Simulation summary

| Compound | Symmetry | System | Functional | Remark | Result | experiment |
|---|---|---|---|---|---|---|
| dibismuth tritelluride | P3̄m1 | at 300 kelvin | r²SCAN+rVV10 | - | lattice thermal conductivity 2.0 W/(m K); isotopically pure lattice thermal conductivity 2.0 W/(m K); lattice thermal conductivity in 100 nm grains 1.3 W/(m K); lattice thermal diffusivity 1.7 mm²/s; isochoric heat capacity 1.15 MJ/(m³ K); heat capacity weighted anharmonic linewidth percent of frequency 2.0 | Bi2Te3 (tetradymite, R-3m): thermal conductivity = 3 W/(m K) (300 K) |
| Cu₂NiO₃ | Pmmn | at 300 kelvin | r²SCAN+U | - | lattice thermal conductivity 19 W/(m K); isotopically pure lattice thermal conductivity 20 W/(m K); lattice thermal conductivity in 100 nm grains 9.5 W/(m K); lattice thermal diffusivity 5.7 mm²/s; isochoric heat capacity 3.43 MJ/(m³ K); heat capacity weighted anharmonic linewidth percent of frequency 1.6 | - |
| Zn₄MnTe₅ | I4̄ | at 300 kelvin | r²SCAN+rVV10 | - | lattice thermal conductivity (a) 14 W/(m K); lattice thermal conductivity (b) 14 W/(m K); lattice thermal conductivity (c) 14 W/(m K) | - |
| ScIn₂AlO₆ | R3 | at 600 kelvin | DFT-r2SCAN | - | lattice thermal conductivity 5.0 W/(m K); isotopically pure lattice thermal conductivity 5.0 W/(m K); lattice thermal conductivity in 100 nm grains 3.5 W/(m K); lattice thermal diffusivity 1.5 mm²/s; isochoric heat capacity 3.41 MJ/(m³ K); heat capacity weighted anharmonic linewidth percent of frequency 3.9 | - |
| PrEr₃S₆ | P2₁/m | at 600 kelvin | DFT-r2SCAN | - | lattice thermal conductivity (a) 1.4 W/(m K); lattice thermal conductivity (b) 2.2 W/(m K); lattice thermal conductivity (c) 1.8 W/(m K) | - |
| KNbS₂ | P6₃/mmc | at 300 kelvin | DFT-r2SCAN | - | lattice thermal conductivity (a) 16 W/(m K); lattice thermal conductivity (b) 16 W/(m K); lattice thermal conductivity (c) 5.8 W/(m K) | - |
| Cs3Ho2Br9 | R-3c | at 300 K | r²SCAN+rVV10 | - | lattice thermal conductivity 0.31 W/(m K); isotopically pure lattice thermal conductivity 0.31 W/(m K); lattice thermal conductivity in 100 nm grains 0.29 W/(m K); lattice thermal diffusivity 0.27 mm²/s; isochoric heat capacity 1.14 MJ/(m³ K); heat capacity weighted anharmonic linewidth percent of frequency 5.7 | - |
| FeB-type hafnium monosilicide | - | at 600 kelvin | DFT-r2SCAN | metallic, and in good metals electrons carry most of the heat; by r2SCAN, their part is 41 W/(m K) at 300 K; the lattice part leaves out scattering by electrons, so may be too high | lattice thermal conductivity (a) 16 W/(m K); lattice thermal conductivity (b) 20 W/(m K); lattice thermal conductivity (c) 16 W/(m K) | - |
| Al2(Se2O5)(SeO3)2 | Pc | at 300 K | DFT-r2SCAN | - | lattice thermal conductivity (a) 3.8 W/(m K); lattice thermal conductivity (b) 3.1 W/(m K); lattice thermal conductivity (c) 3.7 W/(m K) | - |
| CdGa₂SnAs₄ | I4̄2m | at 300 kelvin | r²SCAN+rVV10 | - | lattice thermal conductivity 12 W/(m K); isotopically pure lattice thermal conductivity 12 W/(m K); lattice thermal conductivity in 100 nm grains 4.9 W/(m K); lattice thermal diffusivity 7.4 mm²/s; isochoric heat capacity 1.55 MJ/(m³ K); heat capacity weighted anharmonic linewidth percent of frequency 0.96 | - |
| ZnMnF6 | P-31c | at 600 K | r²SCAN+U | - | lattice thermal conductivity (a) 2.3 W/(m K); lattice thermal conductivity (b) 2.3 W/(m K); lattice thermal conductivity (c) 3.0 W/(m K) | - |
| Gd(SeO3)Cl | Pnma | at 300 K | DFT-r2SCAN | - | lattice thermal conductivity 1.8 W/(m K); isotopically pure lattice thermal conductivity 1.8 W/(m K); lattice thermal conductivity in 100 nm grains 1.5 W/(m K); lattice thermal diffusivity 1.0 mm²/s; isochoric heat capacity 1.76 MJ/(m³ K); heat capacity weighted anharmonic linewidth percent of frequency 3.6 | - |